Calculations on the first-order saddle point on the gas-phase reaction path from HfCl4 + Si(OH)(NH2)3 to Hf(OSi(NH2)3)Cl3 + HCl (singlet path; second reactant: a molecular model of a silanol on nitride; surface modeled: silicon nitride) with ωB97X-D3(BJ) (remark: another of the model's groups binds in the highest saddle, which may lie too low) yield an imaginary frequency magnitude of 332 1/cm, a Hf–N bond length (additional bond between the reactants) of 2.39 Å, a Mayer bond order of the additional Hf–N bond between the two reactants of 0.43 and a Hirshfeld charge of the first reactant fragment of -0.15 e.
Calculations on the transition state of the gas-phase reaction Al(CH3CH(CH3)O)(CH3)2 + HOSiH2OSiH2OH → Al(OSiH2OSiH2OH)(CH3CH(CH3)O)(CH3) + CH4 (singlet path, step 1 of 2; path: direct proton transfer from the second OH; second reactant: a molecular model of a pair of neighbouring silanols; surface modeled: silica) with ωB97X-D3(BJ) yield an imaginary frequency magnitude of 1232 1/cm, an Al–O bond length (additional bond between the reactants) of 1.86 Å, a Mayer bond order of the additional Al–O bond between the two reactants of 0.64, an Al–H bond length (additional bond between the reactants) of 1.82 Å, a Mayer bond order of the additional Al–H bond between the two reactants of 0.16 and a Hirshfeld charge of the first reactant fragment of 0.08 e.
Calculations on the transition state for conversion of MoO2Br2 and HI into MoO2BrI and HBr by homogeneous vapor-phase protonolysis (singlet path) with ωB97X-D3(BJ) yield an imaginary frequency magnitude of 538 1/cm and a Hirshfeld charge of the first reactant fragment of -0.10 e.
Calculations on the transition state for the insertion reaction SiH2(CH3)2 + SiH2 → CH3SiH(CH3)SiH3 in the gas phase (singlet path, step 2 of 2) with ωB97X-D3(BJ) yield an imaginary frequency magnitude of 132 1/cm and a Hirshfeld charge of the first reactant fragment of 0.14 e.
Calculations on the [CH3CH2OH···SiH(OSiH3)3]‡ transition state on the gas-phase pathway to H2 + Si(OSiH3)3(OCH2CH3) (singlet path; second reactant: a molecular model of a hydride; surface modeled: silica) with ωB97X-D3(BJ) yield an imaginary frequency magnitude of 1069 1/cm, a H–Si bond length (additional bond between the reactants) of 1.98 Å, a Mayer bond order of the additional H–Si bond between the two reactants of 0.15 and a Hirshfeld charge of the first reactant fragment of 0.22 e.
With ωB97X-D3(BJ), we obtain for the transition state of the gas-phase reaction RuO4 + B(OH)(OSiH3)2 → RuO3(OB(OSiH3)2)(OH) (singlet path; second reactant: a molecular model of boron's hydroxyl; surface modeled: silica) an imaginary frequency magnitude of 1027 1/cm and a Hirshfeld charge of the first reactant fragment of 0.15 e.
With ωB97X-D3(BJ), we obtain for the GeCl4 + Si2H6 → GeHCl3 + SiH3SiH2Cl ligand-exchange transition state in the gas phase (singlet path) an imaginary frequency magnitude of 288 1/cm, a Ge–Si bond length (additional bond between the reactants) of 3.05 Å, a Mayer bond order of the additional Ge–Si bond between the two reactants of 0.17 and a Hirshfeld charge of the first reactant fragment of -0.12 e.
Calculations on the transition state of the gas-phase reaction Si(CH3)3(NHSi(CH3)3) + SiH(OSiH3)3 → Si(CH3)3(Si(OSiH3)3) + Si(CH3)3(NH2) (singlet path; second reactant: a molecular model of a hydride; surface modeled: silica) with ωB97X-D3(BJ) yield an imaginary frequency magnitude of 160 1/cm and a Hirshfeld charge of the first reactant fragment of 0.40 e.